Computed values

With HSE, we obtain for a Si dangling bond (backed by three Si, a model of the Pb1 centre) with added H near the interface of SiO2 on a Si(001) substrate (model #2) (distance from interface 2 into the Si: 1.1 Å) (remark: one site in one model; shallow levels aren't counted; a lower structure may be missing) a Fermi-level-independent charge state within the band gap of Si of 0.00 e.

With ωB97M-V/SMD//B3LYP-D4, we obtain for the HBr + Se(GeH3)(GeH2OH) reaction yielding SeH(GeH3) + GeH2Br(OH) in water (1 M undissociated species in pure water, implicit solvent only) (remark: checked against only a few measurements) a change in Gibbs energy on reaction at 25 °C of -30.9 kJ/mol and an electronic reaction energy of -24.9 kJ/mol.

Calculations on the recoil ejection of HF from the surface of initially bare amorphous HfO2, then with 10.0 HF per nm² added (center-of-mass impulse on HF along the outward normal, with its F atom 1.84 Å below the highest atom and 1 F-Hf bond to the substrate, cell area 1.19 nm², T = 0 K) with r²SCAN (remark: not checked against measurements; a learned potential made the glass) yield an energy to remove a neutral HF fragment to infinity without any relaxation of 1.66 eV.

Calculations on a recoiling Si atom in SiO2 (α-quartz structure, bonded to 4 O, 180-atom cell at 0 K, kicked about 3° off [0001], 42° from pointing at a bonded neighbour, on a line that passes 0.9 Å from the O atom 4.3 Å ahead) with r2SCAN molecular dynamics (remark: this method missed its lab check in oxides; a lower window of damage may have been missed; from the kinematics of one head-on collision with a free atom) yield a minimum xenon ion kinetic energy to reach the recoil threshold for any stable defect of 77.2 eV and an E_min of electrons to transfer E_d (any surviving defect) of 409 keV.